| Compound | Symmetry | System | Theory | Remark | Result |
|---|---|---|---|---|---|
| CrCo2Ge | Fm-3m, cubic | ε_biax = -4.5% in the (110) plane | LDA | - | electronic density of states near the Fermi level (within about 0.2 eV) 0.949 states/eV per atom; average electron speed at the Fermi level 1.576 10⁵ m/s; near-EF spin polarization 34.55 %; largest local spin magnetic moment μ_spin 1.795 Bohr magnetons; MAE (positive for easy axis) 0.008 meV atom⁻¹; uniaxial magnetocrystalline anisotropy constant Ku (positive for easy axis) 0.116 MJ/m³ |
| LiTiPtGa | F-43m, cubic | with the lattice vectors of LiZrPtGa | TASK | - | CBM effective mass 0.79 m₀ |
| Ba2CdIn7 | P-4m2, tetragonal | - | rVV10 | doubtful: it includes the strain energy of another functional's geometry | formation energy per atom -0.35 eV atom⁻¹ |
| MnCo3Ni12 | P4/mmm | - | PBEsol | - | electronic density of states near the Fermi level (within about 0.4 eV) 1.284 states/eV per atom; near-EF spin polarization -58.98 %; largest local spin magnetic moment μ_spin 3.187 Bohr magnetons |
| Ag5Cu2 | I4/mmm | - | r²SCAN+SOC | - | V/N 15.6 Å³ per atom |
| Na2InGaTe4 | Pmm2, orthorhombic | - | r2SCAN | - | V/N 36.1 Å³ per atom |
| C8H26Al2N4 | P-1, triclinic | at a pressure of 4.5 GPa | r²SCAN+D3(BJ) | - | CBM effective mass 1.38 m₀ |
| CoNi4 | I4/m | - | LDA | - | V/N 10.0 Å³ per atom |
| Gd2Au2In | P4/mbm | - | PBEsol | - | formation energy per atom -0.83 eV atom⁻¹ |
| barium iron tantalate | Fm-3m, cubic | P4/mmm atomic arrangement with 100% mixed pairs | HSE06 | not the ground state | magnetization M 0.50 μ_B/atom |
| Ti5Co4Al | P4/mmm, tetragonal | - | rMS-RPBEl | doubtful: it includes the strain energy of another functional's geometry | formation energy per atom -0.42 eV atom⁻¹ |
| BaIrO2 | Cmcm | - | r2SCAN | - | cell length a 5.687 Å; lattice parameter b 9.409 Å; c-axis length 5.156 Å; theoretical density 8.703 g/cc; mean nearest-neighbour (NN) spacing 2.205 Å; minimum distance from O to its nearest neighbors 2.029 Å |
| Sr2CuCrO3S | Pmmn | spins up-up-down-down | TASK | - | largest local spin magnetic moment μ_spin 2.928 Bohr magnetons |
| HfTaCoSi2 | I-4m2, tetragonal | - | PBEsol | - | formation energy per atom -0.42 eV atom⁻¹ |
| LaZnP | P63/mmc | - | PBEsol | - | K0 91 GPa |
| BaSrCa4P2Bi2 | I4mm | - | HSE06 | - | V/N 37.0 Å³ per atom |
| NbMoGa6 | P4/mmm, tetragonal | - | HSE06 | - | computed band gap Eg 0.00 eV |
| Ta3B4 | Immm, orthorhombic | - | BEEF-vdW | - | electronic density of states near the Fermi level (within about 0.2 eV) 0.271 states/eV per atom |
| Ti2Al2WRu3 | P4mm, tetragonal | - | SevenNet-0 (machine-learned potential) | without LO-TO splitting | ω_max(Γ) 388 1/cm |
| Na3InCl6 | R3, rhombohedral | at a pressure of 1 GPa | r²SCAN+SOC | - | V/N 24.0 Å³ per atom |
| MgCd2Zn3Te6 | Pmm2 | - | LDA | - | hole effective mass mh* harmonically averaged over directions 0.201 m₀ |
| VNiSi | Pnma, orthorhombic | under uniaxial strain of -1.2% in the [001] direction | PBEsol+DMFT | - | largest lasting magnetic moment of any d shell in the paramagnetic regime 0.361 Bohr magnetons; largest unscreened (instantaneous) d-shell local moment 1.928 Bohr magnetons; effective mass enhancement 1.371 |
| AgGaS2 | P3m1 | +1.5% uniaxial strain along [11-20] | PBEsol | doubtful: the cells may differ in a second way, such as a distortion that only some of them made, so their differences needn't come from the stated change | CBM effective mass 0.30 m₀ |
| Ce2GeBr2 | P-3m1, trigonal | - | r²SCAN+D3(BJ) | - | formation energy per atom -1.65 eV atom⁻¹ |